{"formula": "TiZr₂S₅Se", "sg": "Cm", "case": "(001) plane strained biaxially by -2.25%", "xc": "MVS", "calculated band gap [eV]": 0.62}
{"formula": "Rb3NbO4", "sg": "I-42m", "case": "+1.5% biaxial strain in the (100) plane", "xc": "DFT (PBEsol)", "calculated band gap [eV]": 3.29}
{"formula": "Rb2Cu2STe", "sg": "Amm2", "case": "+3% uniaxial strain along [010]", "xc": "HSE06 hybrid DFT", "calculated band gap [eV]": 2.53}
{"formula": "H₂VO₃", "sg": "C2/c", "case": "AFM, alternating (001) planes", "xc": "r2SCAN+D3(BJ)", "remark": "doubtful", "calculated band gap [eV]": 1.07}